First-principles data

formula  symmetry  system  theory  remark  decrease in the lattice contribution to the thermal conductivity at 300 K [%]  1/κ_defective − 1/κ_pristine at 300 K [m K/kW]
3C-carborundum  -  substitutional sulfur on the carbon site, q = +1, 1 unpaired spin, defect density 1e20 cm⁻³, without phonon-carrier scattering  PBEsol (partly with r²SCAN force constants) + T-matrix and Boltzmann transport  the same calculation in r2SCAN missed its lab check on dopants that give free carriers; the defect's scattering is probably a little low; leaves out scattering by the defect's spin or reorientation; may not be converged in the phonon mesh  42  1.5
bixbyite indium sesquioxide  Ia-3  substitutional arsenic on the oxygen site, charge state +3, off-site As (interstitial–vacancy-like), free-carrier scattering neglected, defect concentration 1×10²⁰ cm⁻³  PBEsol (partly with r²SCAN force constants) + T-matrix and Boltzmann transport  the same calculation in r2SCAN missed its lab check on dopants that give free carriers; the defect's scattering is probably a little low  46  65
zinc-blende ZnSe  -  Se vacancy, charge +2, defect conc. 1E20 cm-3, w/o free-carrier scattering  PBEsol (partly with r²SCAN force constants) + T-matrix and Boltzmann transport  the same calculation in r2SCAN missed its lab check on dopants that give free carriers; the defect's scattering is probably a little low; a lower structure may have been missed; this charge state may not be the stable one  49  53